Q: What does r2SCAN+rVV10 give for AgRhBaSb₂ (#129)?
A: The states at the Fermi level is 0.38 per eV per atom.

Task: estimate the r2SCAN+U result for FeClF (P42/mmc).
Answer: electron density of states mass 18 m_e, effective density of conduction states at 300 K 1.9e+21 per cm³, distance to the next conduction band of its spin 0.00 eV, hole mass 19 m_e, hole density of states mass 20 m_e and effective density of valence states at 300 K 2.3e+21 per cm³

Q: What does r2SCAN+rVV10 give for C₃₀H₁₆CuN₆O₂ (#2)?
A: The volume is 10.1 Å³ per atom.

Task: estimate the r2SCAN+rVV10 result for C₈H₁₆N₂O₃ (#2).
Answer: mean Bader basin volume (C) 7.6 Å³, mean Bader basin volume (H) 5.3 Å³, mean Bader basin volume (O) 18.0 Å³ and mean Bader basin volume (N) 13.2 Å³

Task: estimate the r²SCAN result for PuKRbO₄ (#63).
Answer: formation energy -2.47 eV per atom

Q: What does r²SCAN give for MoLi₄O₅ (#2)?
A: The field gradient Vzz (Mo) is 11.2 ×10²¹ V/m², the field gradient's asymmetry (Mo) is 0.65, the quadrupole coupling size (Mo) is 5.93 MHz and the highest NQR line (Mo) is 1.66 MHz.

Task: estimate the r²SCAN result for Pd₃CoLa₂As₄ (#115).
Answer: electrons per atom (filled shells, La 5d) 2.1, band centre from the Fermi level (filled shells, La 5d) -2.83 eV, electrons per atom (filled shells, La 4f) 0.2, band centre from the Fermi level (filled shells, La 4f) -1.89 eV, electrons per atom (filled shells, Co 3d) 7.7 and band centre from the Fermi level (filled shells, Co 3d) -2.30 eV

Q: What does r²SCAN give for AcBa₂RbF₈ (#119)?
A: The electron mass (in the ab plane) is 0.56 m_e and the electron mass (along c) is 0.53 m_e.

Q: What does r2SCAN+U give for UCa₂K₃O₆ (#12)?
A: The magnetic moment is 0.08 μB per atom.

Q: What does r2SCAN+rVV10 give for ZnLuCsTeSe₂ (#63)?
A: The formation energy is -1.48 eV per atom.

Q: What does r²SCAN give for Zr2FeCo (P4/mmm)?
A: The permittivity at 633 nm (ε1) is 7.0 and the permittivity at 633 nm (ε2) is 22.

Q: What does HSE give for PbTe (#63)?
A: The theoretical least direct gap is 1.40 eV, the theoretical band gap with spin-orbit coupling is 0.30 eV and the theoretical least direct gap with spin-orbit coupling is 0.77 eV.
In experiments on PbTe (phase not stated), the band gap is 0.31 eV (300 K, at L point). In experiments on PbTe (rocksalt, Fm-3m), the smallest direct gap is 0.32 eV (300 K, direct).

Q: What does r2SCAN+rVV10 give for Ba₃Ge₂Sb₂ (#71)?
A: The nearest neighbours (Ge–Ge) is 2.62 Å, the nearest neighbours (Ge–Sb) is 2.86 Å, the nearest neighbours (Ba–Ge) is 3.35 Å and the nearest neighbours (Ba–Sb) is 3.60 Å.

Q: What does r²SCAN give for AgPd₁₂Y₃ (#123)?
A: The colour CIELAB (L*) is 74, the colour CIELAB (a*) is -1, the colour CIELAB (b*) is -7 and the colour CIELAB (C*) is 7.

Q: What does r2SCAN+rVV10 give for NpZnCsTe₃ (#63)?
A: The electrons per atom (filled shells, Cs 5p) is 6.0, the band centre from the valence band top (filled shells, Cs 5p) is -9.25 eV, the electrons per atom (filled shells, Zn 3d) is 10, the band centre from the valence band top (filled shells, Zn 3d) is -7.69 eV, the electrons per atom (filled shells, Np 6d) is 2.1 and the electrons per atom (filled shells, Np 5f) is 4.2.

Task: estimate the r²SCAN result for Nb2MoGa2 (P4/mbm).
Answer: reflectance (450 nm) 53 %, reflectance (550 nm) 52 %, reflectance (633 nm) 53 % and reflectance (650 nm) 52 %

Task: estimate the r²SCAN result for Al₂Zn₂Ni₃ (#166).
Answer: volume 12.8 Å³ per atom

Task: estimate the r²SCAN result for RhZrSc₃ (#12).
Answer: magnetisation 0.046 T and spin polarisation at Fermi level 11 %

Task: estimate the r²SCAN result for Pu₃As₂O₂ (#12).
Answer: volume 20.2 Å³ per atom

Q: What does r2SCAN shifted to the HSE06 gap give for Ga₂Ca₃As₄ (#15)?
A: The theoretical onset above band gap is 0.73 eV, the onset of direct absorption at 10 per μm is 2.43 eV, the direct absorption at 589 nm is 1.9 per μm and the efficiency of an ideal solar cell 0.5 μm thick by direct absorption is 17.4 %.

Task: estimate the r2SCAN shifted to the HSE06 gap result for HfNbO4 (I41md).
Answer: theoretical onset above band gap 0.19 eV, onset of direct absorption at 10 per μm 3.01 eV, direct absorption at 589 nm 2.3 per μm and efficiency of an ideal solar cell 0.5 μm thick by direct absorption 24.6 %

Q: What does r2SCAN+U give for LaCo₂CmO₆ (#26)?
A: The energy above hull is 19 meV/atom, the density is 9.02 g/cm³, the net moment is 0.00 μB per formula unit and the formation energy with spin-orbit coupling is -2.469 eV/atom.

Task: estimate the r²SCAN result for Y₂CBi (#194).
Answer: formation energy -0.73 eV per atom

Q: What does r²SCAN give for GaBaLiAs₂ (#12)?
A: The electron mass (along b) is 0.12 m_e, the electron mass (at 4° from the normal to the bc plane) is 1.3 m_e and the electron mass (at 4° from c) is 2.6 m_e.